We ran Eliashberg theory (on r²SCAN's linear response, with PBEsol's spin-orbit correction) on Y<sub>6</sub>IrHg<sub>5</sub> (Immm, orthorhombic) and found that its product of λ and the phonons' mean square energy in r2SCAN, with any correction for spin-orbit coupling is 54 meV² and its logarithmic mean energy of the phonons that couple in r2SCAN, with any correction for spin-orbit coupling is 6.8 meV.
When Ca3Al2Ge2 (Immm) is calculated with DFT (r2SCAN), the product of λ and the phonons' mean square energy in r2SCAN, with any correction for spin-orbit coupling is 120 meV², the logarithmic mean energy of the phonons that couple in r2SCAN, with any correction for spin-orbit coupling is 17.5 meV and the depairing current density without defects is 0.00 MA/cm².
When ZrZn<sub>2</sub>In (P4/mmm, tetragonal) is calculated with DFT (r2SCAN), the product of λ and the phonons' mean square energy in r2SCAN, with any correction for spin-orbit coupling is 68 meV² and the logarithmic mean energy of the phonons that couple in r2SCAN, with any correction for spin-orbit coupling is 13.9 meV.
We ran Eliashberg theory (on r²SCAN's linear response, with PBEsol's spin-orbit correction) on Hf3Sn (I4/mmm) and found that its product of λ and the phonons' mean square energy in r2SCAN, with any correction for spin-orbit coupling is 67 meV² and its logarithmic mean energy of the phonons that couple in r2SCAN, with any correction for spin-orbit coupling is 12.1 meV.
When NbZn<sub>2</sub>Ga (P4/mmm, tetragonal) is calculated with DFT (r2SCAN), the product of λ and the phonons' mean square energy in r2SCAN, with any correction for spin-orbit coupling is 75 meV² and the logarithmic mean energy of the phonons that couple is 21.1 meV.
We ran Eliashberg theory (on r²SCAN's linear response, with PBEsol's spin-orbit correction) on CaAcPt<sub>4</sub> (F-43m, cubic) and found that its product of λ and the phonons' mean square energy in r2SCAN, with any correction for spin-orbit coupling is 67 meV² and its logarithmic mean energy of the phonons that couple in r2SCAN, with any correction for spin-orbit coupling is 10.1 meV.
When Sc<sub>3</sub>Ni<sub>2</sub>Si<sub>3</sub> (Cmcm, orthorhombic) is calculated with DFT (r2SCAN), the product of λ and the phonons' mean square energy in r2SCAN, with any correction for spin-orbit coupling is 152 meV² and the logarithmic mean energy of the phonons that couple in r2SCAN, with any correction for spin-orbit coupling is 21.8 meV.
When ScTiGe4 (Amm2) is calculated with DFT (r2SCAN), the product of λ and the phonons' mean square energy in r2SCAN, with any correction for spin-orbit coupling is 167 meV², the logarithmic mean energy of the phonons that couple in r2SCAN, with any correction for spin-orbit coupling is 19.8 meV and the depairing current density without defects is 0.00 MA/cm².
We ran Eliashberg theory (on r²SCAN's linear response, with PBEsol's spin-orbit correction) on La4Ir3Ge (Pmm2) and found that its product of λ and the phonons' mean square energy in r2SCAN, with any correction for spin-orbit coupling is 52 meV² and its logarithmic mean energy of the phonons that couple in r2SCAN, with any correction for spin-orbit coupling is 8.2 meV.
When TbGa<sub>3</sub> (P6<sub>3</sub>/mmc, hexagonal) is calculated with DFT (r2SCAN), the product of λ and the phonons' mean square energy in r2SCAN, with any correction for spin-orbit coupling is 92 meV² and the logarithmic mean energy of the phonons that couple is 14.2 meV.
When Sc<sub>4</sub>P<sub>3</sub>Se (Cmmm, orthorhombic) is calculated with DFT (r2SCAN), the product of λ and the phonons' mean square energy in r2SCAN, with any correction for spin-orbit coupling is 163 meV² and the logarithmic mean energy of the phonons that couple in r2SCAN, with any correction for spin-orbit coupling is 27.5 meV.
We ran Eliashberg theory (on r²SCAN's linear response, with PBEsol's spin-orbit correction) on Ti<sub>3</sub>VC<sub>2</sub>Sb<sub>2</sub> (P3m1, trigonal) and found that its product of λ and the phonons' mean square energy in r2SCAN, with any correction for spin-orbit coupling is 472 meV² and its logarithmic mean energy of the phonons that couple in r2SCAN, with any correction for spin-orbit coupling is 25.8 meV.
When Sn<sub>4</sub>Sb<sub>2</sub>P (R-3m, rhombohedral) is calculated with Eliashberg theory (on r²SCAN's linear response, with PBEsol's spin-orbit correction), the product of λ and the phonons' mean square energy in r2SCAN, with any correction for spin-orbit coupling is 111 meV² and the logarithmic mean energy of the phonons that couple in r2SCAN, with any correction for spin-orbit coupling is 10.6 meV.
We ran Eliashberg theory (on r²SCAN's linear response, with PBEsol's spin-orbit correction) on NiPtGe<sub>2</sub> (P2<sub>1</sub>/m, monoclinic) and found that its product of λ and the phonons' mean square energy in r2SCAN, with any correction for spin-orbit coupling is 102 meV² and its logarithmic mean energy of the phonons that couple in r2SCAN, with any correction for spin-orbit coupling is 13.8 meV.
When Pd<sub>5</sub>ZnS (P4/mmm, tetragonal) is calculated with DFT (r2SCAN), the product of λ and the phonons' mean square energy in r2SCAN, with any correction for spin-orbit coupling is 94 meV² and the logarithmic mean energy of the phonons that couple is 12.2 meV.
We ran DFT (r2SCAN) on Y<sub>3</sub>ZnS<sub>2</sub> (Immm, orthorhombic) and found that its product of λ and the phonons' mean square energy in r2SCAN, with any correction for spin-orbit coupling is 116 meV² and its logarithmic mean energy of the phonons that couple is 17.0 meV.